Li2YBiS4 (P2/m) by hybrid DFT (HSE06) → computed direct band gap 3.01 eV, computed band gap with SOC 2.00 eV, computed minimum direct band gap with spin-orbit coupling 2.46 eV
C14H20O8 (C2) by hybrid DFT (HSE06) → computed direct band gap 6.42 eV, computed band gap with SOC 6.36 eV
CeU2O7 (C2/m) by hybrid DFT (HSE06) → computed direct band gap 1.77 eV
MnIrO6 (C2) by hybrid DFT (HSE06) → computed direct band gap 1.61 eV
Sr3WO5Cl2 (Cmcm) by hybrid DFT (HSE06) → computed direct band gap 5.13 eV, computed band gap with SOC 5.12 eV, computed minimum direct band gap with spin-orbit coupling 5.12 eV
FeP3O11 (C2/c) by hybrid DFT (HSE06) → computed direct band gap 4.04 eV
NaPrTe2 (Fd-3m) by hybrid DFT (HSE06) (remark: 4f levels left out) → computed direct band gap 1.63 eV, computed band gap with SOC 1.34 eV, computed minimum direct band gap with spin-orbit coupling 1.34 eV
ErHO (F-43m) by hybrid DFT (HSE06) (remark: 4f levels left out) → computed direct band gap 5.57 eV